## gaseous PdH, name: palladium monohydride
ωB97X-D3(BJ) results
Pd-H distance: 1.546 Å